According to ωB97M-V/SMD//B3LYP-D4 with no outer waters, V(SO₄)(H₂O)₅⁺ (aq) (octahedral, triplet, ligand bound by 1 sulfuryl O; ligand, in any protonation state: sulfate) has an IAO net charge q(V) of 1.52 e, an IAO fragment charge of the SO₄ ligand of -1.42 e, an average IAO charge per water ligand of 0.18 e, an IAO partial charge of the most positively charged hydrogen atom of 0.453 e and a spin population ρs(V) of 1.98.